Calculated properties

KBiTi2O6 in R3 | revTPSS | median photon energy of the optical transitions 5.638 eV
Zn2CdMg4STe6 in Cm | PET-MAD-S 1.6 (machine-learned potential) | formation energy per atom -0.91 eV per atom
hexagonal SrCuGa in P63/mmc | DFT-PBEsol | mean density of states in a window of roughly ±0.2 eV centred on EF 0.785 states/eV per atom
rhombohedral YCuF6 in R-3 | DFT-r2SCAN | formation energy per atom -3.02 eV per atom
rhombohedral Na3LuCl6 in R-3 | DFT-PBEsol | unit-cell parameter a 7.000 angstrom | unit-cell parameter c 18.12 angstrom | mass density 2.958 g/cm^3 | average nearest-neighbor distance 2.628 angstrom
TbPd4Au in F-43m | DFT-HSE06 | calculated energy band gap 0.00 eV
rhombohedral Ti2PtNiSi2 in R3m, +1.2% axial strain in the [11-20] direction | DFT-PBEsol | lowest photon energy hν with α ≥ 10 μm⁻¹ 1.470 eV | reflectance (589 nm) 58.01 % | n(589 nm) 5.482 | extinction coefficient at 589 nm 3.194 | n(193 nm) 1.727 | extinction coefficient at 193 nm 2.532
InAlSbAs in Pmm2, on the lattice of InGaSbAs | DFT-r2SCAN | average nearest-neighbor distance 2.609 angstrom | Al-site bond length averaged over the 4 nearest neighbours 2.587 angstrom
orthorhombic Ni2Fe3Co2 in Imm2 | MACE-MPA-0 (machine-learned potential) (remark: without LO-TO splitting) | ω_max(Γ) 234 1/cm
orthorhombic BSF in Amm2 | SevenNet-l3i5+D3(BJ) (machine-learned potential) | formation energy per atom -1.45 eV per atom
orthorhombic Ba2CdSb2 in Cmc21 | DFT (LDA) (remark: doubtful: it includes the strain energy of another functional's geometry) | formation energy per atom -0.89 eV per atom
tetragonal TaCo in P4/nmm, in the TaRh lattice | DFT-r2SCAN | net magnetization 0.67 μB/atom
CdI2-type nickel dioxide | rVV10 | mean atomic volume 10.0 Å³ per atom
Ti2VAu in Ama2 | PBEsol+DMFT | largest long-lived d-shell local moment in the paramagnetic state 0.597 μB | maximum instantaneous local moment of a d shell 2.086 μB | m*/m_band 1.402
monoclinic Ca2BiNbO6 in C2/m | DFT-HSE06 | calculated energy band gap 2.92 eV
cubic GaGe in F-43m, in the SnGe lattice | DFT-r2SCAN | mean density of states in a window of roughly ±0.2 eV centred on EF 0.711 states/eV per atom | average Fermi velocity 6.417 10⁵ m/s | arithmetic mean of the Voigt and Reuss shear moduli 7.75 GPa | E_Hill 20.15 GPa | elastic constant C11 22.35 GPa | elastic constant C12 14.03 GPa
hexagonal NiCu15 in P-6m2 | DFT (LDA) | mean density of states in a window of roughly ±0.4 eV centred on EF 0.391 states/eV per atom
CuAuLi8 in I41/a, +0.5% biaxial strain in the (001) plane | r2SCAN+SOC | mean density of states in a window of roughly ±0.4 eV centred on EF 0.340 states/eV per atom
orthorhombic ZrNiSi3 in Cmmm, under 6 GPa pressure | DFT-r2SCAN | mean atomic volume 14.4 Å³ per atom
LiInGeS4 in I-4 | PBEsol+D3 | lowest zone-center optical phonon frequency (negative if imaginary) 87.62 1/cm
Y2Sn in P4/nmm | DFT (LDA) | calculated energy band gap 0.00 eV
rhombohedral ordered MgGa0.5Al1.5O4 in R3m, +1.2% (10-10) biaxial strain | DFT-r2SCAN | CBM effective mass 0.36 m₀
hexagonal ScTi3Bi2P2 in P-6m2, P3m1 site ordering, fraction of unlike pairs = 28% | PET-OMAD-S (machine-learned potential) | bulk modulus B 98 GPa
V2TiReS8 in Pmm2 | HSE06+D3(BJ) | mean atomic volume 16.4 Å³ per atom
orthorhombic PdSn, +1.6% [010] uniaxial strain, lateral dimensions fixed | SOGGA | mean density of states in a window of roughly ±0.2 eV centred on EF 0.259 states/eV per atom
tetragonal Ti4CoCu in P4/mmm | MACE-MPA-0 (machine-learned potential) | arithmetic mean of the Voigt and Reuss shear moduli 54.67 GPa | E_Hill 146.8 GPa | elastic constant C11 226.2 GPa | elastic constant C12 98.91 GPa | elastic constant C13 133.7 GPa | elastic constant C33 214.4 GPa
tetragonal LiMnBi in P4/nmm, in the LiMnSb lattice | DFT-PBEsol (remark: doubtful) | magnetocrystalline anisotropy per atom (positive favours an easy axis over an easy plane) 0.227 meV per atom | magnetocrystalline anisotropy energy density (positive for an easy axis) 1.746 MJ/m³
tetragonal Fe2PtPdNi4 in P4/mmm | DFT-PBEsol | elastic constant C44 141.9 GPa | Poisson's ratio from the Hill-averaged bulk and shear moduli 0.297 | polycrystalline longitudinal sound velocity 5.672 km s⁻¹ | transverse acoustic velocity vT in polycrystalline form 3.045 km s⁻¹ | ΘD (elastic) 443.7 K
hexagonal Mg2PdAl in P63/mmc | EAM (force field) | lowest zone-center optical phonon frequency (negative if imaginary) -52.92 1/cm
rhombohedral Li2AgAsI6 in R-3, under 6 GPa pressure | DFT-HSE06 | mean atomic volume 26.6 Å³ per atom
WPt4 in I4/m | DFT (LDA) (remark: doubtful: it includes the strain energy of another functional's geometry) | formation energy per atom -0.28 eV per atom
tetragonal CeIrAl4Ga2 in P4/mmm | DFT-PBEsol | mass density 6.673 g/cm^3 | average nearest-neighbor distance 2.558 angstrom | unit-cell parameter a 4.201 angstrom | unit-cell parameter c 8.174 angstrom | mean distance between the Ga site and its first-shell neighbors 2.358 angstrom